Q: What does vdW-DF-cx give for ScHfN (P3m1, #156)?
A: The near-Fermi-level density of states (DOS, window half-width ≈ 0.2 eV) is 0.722 states/eV per atom and the average vF is 2.710 10⁵ m/s.

Task: estimate the rev-vdW-DF2 result for the (100) surface of Zr2Rh2Au (P4/mbm) (7.3 Å film) (remark: doubtful: the cells may differ in a second way, such as a distortion that only some of them made, so their differences needn't come from the stated change).
Answer: near-Fermi-level density of states (DOS, window half-width ≈ 0.2 eV) 0.737 states/eV per atom

Task: estimate the TM result for the (101) face of IrRh4In5 (P4/mmm, #123) (thickness t = 12.2 Å).
Answer: near-Fermi-level density of states (DOS, window half-width ≈ 0.2 eV) 0.495 states/eV per atom

Q: What does DFT-PBEsol give for a (100)-cut slab of Ti2Al3 (film thickness ~8 Å, {110}-oriented with respect to the parent cubic axes, Mg in place of the outermost Al)?
A: The near-Fermi-level density of states (DOS, window half-width ≈ 0.2 eV) is 0.984 states/eV per atom.